Computed values

Within ωB97M-V/SMD//B3LYP-D4, the second transition state in the aqueous cleavage of the Y-O bond of Y(OH)2(H2O)-OSi(OH)3 (a cluster model of a silicate of Y) by HF with H3O⁺ (3 further explicit waters, etchant at 1 mol/L, its parts already together, a path on which the metal first binds the new group; at this point: Y-O breaks) is found to have a Wiberg index of the scissile Y–O bond to the leaving group of 0.11, an IAO-derived charge of the yttrium center of 1.48 e and an IAO-derived partial atomic charge on the O being displaced of -1.05 e.